With DFT (PBEsol), we obtain for monoclinic Au₂ZnIn₂Se₄S in No. 8 a density of 6.810 g/cm³, a mean distance to the nearest neighbour of 2.466 Å, a lattice constant a of 21.40 Å, a lattice constant b of 4.184 Å, a lattice constant c of 5.858 Å and a β of the conventional cell of 105.4 °.

Calculations on tetragonal K₂InH₅ in No. 123 with HSE06 hybrid DFT yield a density of 2.277 g/cm³, a mean distance to the nearest neighbour of 2.179 Å, a lattice constant a of 6.067 Å, a lattice constant c of 3.924 Å and a mean distance from the In site to its 6 nearest neighbours of 1.939 Å.

Calculations on monoclinic NaCu₂Ag₃Cl₆ in No. 5 with DFT (PBEsol) yield a density of 4.077 g/cm³, a mean distance to the nearest neighbour of 2.377 Å, a lattice constant a of 13.06 Å, a lattice constant b of 5.618 Å, a lattice constant c of 8.131 Å and a β of the conventional cell of 110.4 °.

In the lab, CdCl2 (R-3m) shows a density of 4.08 g/cm³. With r2SCAN meta-GGA, we obtain for tetragonal CdCl₂ in No. 122 a density of 3.427 g/cm³, a mean distance to the nearest neighbour of 2.491 Å, a lattice constant a of 5.484 Å, a lattice constant c of 11.81 Å and a mean distance from the Cd site to its 4 nearest neighbours of 2.491 Å.

With HSE06 hybrid DFT, we obtain for tetragonal Nb₄Rh₄Ga₂BiSb in No. 82 a density of 9.330 g/cm³, a mean distance to the nearest neighbour of 2.570 Å, a lattice constant a of 6.070 Å, a lattice constant c of 12.11 Å and a mean distance from the Rh site to its 8 nearest neighbours of 2.627 Å.

Calculations on monoclinic Mg₂Nb₂Se₇ in No. 12 with HSE06 hybrid DFT yield a density of 4.161 g/cm³, a mean distance to the nearest neighbour of 2.480 Å, a lattice constant a of 8.017 Å, a lattice constant b of 11.82 Å, a lattice constant c of 6.671 Å and a β of the conventional cell of 96.42 °.

Calculations on orthorhombic Al₃InAsBi₃ in No. 25 with r2SCAN meta-GGA yield a density of 5.982 g/cm³, a mean distance to the nearest neighbour of 2.632 Å, a lattice constant a of 4.461 Å, a lattice constant b of 8.865 Å, a lattice constant c of 6.301 Å and a mean distance from Al to its 4 nearest neighbours of 2.707 Å.

Calculations on tetragonal La₂EuCaMg₂ in No. 139 with DFT (PBEsol) yield a density of 4.351 g/cm³, a mean distance to the nearest neighbour of 3.435 Å, a lattice constant a of 5.532 Å, a lattice constant c of 25.86 Å and a mean distance from the La site to its first shell of neighbours of 3.650 Å.

Calculations on tetragonal ordered Sr₁.₅Ca₀.₅Li in No. 123 with r2SCAN meta-GGA yield a density of 2.059 g/cm³, a mean distance to the nearest neighbour of 3.752 Å, a lattice constant a of 4.219 Å, a lattice constant c of 14.35 Å and a mean distance from the Li site to its 8 nearest neighbours of 3.687 Å.

Calculations on tetragonal Au₂HgPbTe₄ in No. 121 with r2SCAN meta-GGA yield a density of 7.952 g/cm³, a mean distance to the nearest neighbour of 2.769 Å, a lattice constant a of 6.537 Å, a lattice constant c of 12.82 Å and a mean distance from the Pb site to its 4 nearest neighbours of 2.972 Å.

Calculations on tetragonal Zn₃SeTe₂ in No. 115 with r2SCAN meta-GGA yield a density of 5.527 g/cm³, a mean distance to the nearest neighbour of 2.564 Å, a lattice constant a of 4.227 Å, a lattice constant c of 17.83 Å and a mean distance from the Zn site to its 4 nearest neighbours of 2.585 Å.

With DFT (PBEsol), we obtain for hexagonal NbCuB in No. 189 a density of 8.272 g/cm³, a mean distance to the nearest neighbour of 2.297 Å, a lattice constant a of 5.867 Å, a lattice constant c of 3.379 Å and a mean distance from the Cu site to its 12 nearest neighbours of 2.499 Å.

With r2SCAN meta-GGA, we obtain for cubic ordered Mg₀.₇₅Zn₁.₂₅Ge in No. 215 a density of 5.069 g/cm³, a mean distance to the nearest neighbour of 2.619 Å, a lattice constant a of 6.092 Å, a mean distance from Mg to its 4 nearest neighbours of 2.658 Å and a mean distance from Zn to its 4 nearest neighbours of 2.627 Å.

With DFT (PBEsol), we obtain for trigonal NaInS₂ in No. 156 a density of 3.652 g/cm³, a mean distance to the nearest neighbour of 2.640 Å, a lattice constant a of 3.839 Å, a lattice constant c of 7.193 Å and a mean distance from the Na site to its 4 nearest neighbours of 2.738 Å.

Calculations on tetragonal NaScSe₂ in No. 122 with DFT (PBEsol) yield a density of 3.265 g/cm³, a mean distance to the nearest neighbour of 2.636 Å, a lattice constant a of 6.866 Å and a mean distance from the Sc site to its 4 nearest neighbours of 2.547 Å.

With r2SCAN+rVV10, we obtain for monoclinic Cr₂AlGaS₆ in No. 8 a density of 3.382 g/cm³, a mean distance to the nearest neighbour of 2.276 Å, a lattice constant a of 18.36 Å, a lattice constant b of 3.597 Å, a lattice constant c of 5.845 Å and a β of the conventional cell of 90.59 °.

With r2SCAN meta-GGA, we obtain for tetragonal Ni₂CuIn in No. 123 a density of 9.512 g/cm³, a mean distance to the nearest neighbour of 2.604 Å, a lattice constant a of 3.817 Å, a lattice constant c of 3.543 Å and a mean distance from the Ni site to its 12 nearest neighbours of 2.636 Å.

With r2SCAN meta-GGA, we obtain for TaNb2N3 in P63mc a density of 8.654 g/cm³, a mean distance to the nearest neighbour of 1.973 Å, a lattice constant a of 3.163 Å, a lattice constant c of 18.10 Å and a mean distance from the Nb site to its 4 nearest neighbours of 2.081 Å.

With r2SCAN meta-GGA, we obtain for monoclinic K₂MgZn₂Se₄ in No. 12 a density of 4.027 g/cm³, a mean distance to the nearest neighbour of 2.670 Å, a lattice constant a of 15.56 Å, a lattice constant b of 3.984 Å, a lattice constant c of 7.710 Å and a β of the conventional cell of 108.7 °.

With HSE06 hybrid DFT, we obtain for rhombohedral SrPtH₂ in No. 166 (remark: doubtful: two programs disagree under PBEsol) a density of 6.958 g/cm³.

Calculations on tetragonal LiCd₂AlSe₄ in No. 121 with HSE06 hybrid DFT yield a density of 4.579 g/cm³, a mean distance to the nearest neighbour of 2.486 Å, a lattice constant a of 6.023 Å, a lattice constant c of 11.49 Å and a mean distance from the Li site to its 4 nearest neighbours of 2.587 Å.

Calculations on orthorhombic Mg₄SnS₅ in No. 71 with r2SCAN meta-GGA yield a density of 3.253 g/cm³, a mean distance to the nearest neighbour of 2.608 Å, a lattice constant a of 3.738 Å, a lattice constant b of 5.420 Å, a lattice constant c of 18.96 Å and a mean distance from the S site to its 6 nearest neighbours of 2.680 Å.

Calculations on tetragonal LaYV₂O₈ in No. 119 with r2SCAN meta-GGA yield a density of 4.441 g/cm³, a mean distance to the nearest neighbour of 1.827 Å, a lattice constant a of 7.301 Å, a lattice constant c of 6.422 Å, a mean distance from Y to its 8 nearest neighbours of 2.406 Å and a mean distance from La to its 8 nearest neighbours of 2.476 Å.

With r2SCAN meta-GGA, we obtain for cubic Ti₄NiPt₃Ge₄ in No. 215 a density of 9.226 g/cm³, a mean distance to the nearest neighbour of 2.495 Å, a lattice constant a of 5.874 Å, a mean distance from Pt to its 8 nearest neighbours of 2.569 Å and a mean distance from Ni to its 8 nearest neighbours of 2.470 Å.